{"formula": "SnNiBaGe2", "sg": "I4mm", "case": "Ag substitutional on Ni (AgNi), 1 out of 5", "xc": "r2SCAN", "average DOS within approximately ±0.4 eV of the Fermi level [states/eV per atom]": 0.355}